Simulation summary

1. Sn3TaS2Se6 (space group P3m1, no. 156): SCAN+rVV10 near-Fermi-level density of states (DOS, window half-width ≈ 0.4 eV) 0.204 states/eV per atom